Computed values

clean RuAl(110) slab, surface Ru atom (bonded to 6 Al and 4 Ru, and to O of the adsorbate; 0.1 Å above the adsorbate-free surface's top heavy atom) beside intact adsorbed H2O, coverage 1.00 × 10¹⁴ cm⁻²; r2SCAN+rVV10; shortest Ru–Al bond 2.58 angstrom; longest Ru–Al bond length 2.63 angstrom; smallest bond length d(Ru–Ru) 3.01 angstrom; maximum bond distance r_max(Ru–Ru) 3.04 angstrom; length of the Ru-O bond to the adsorbed species 2.30 angstrom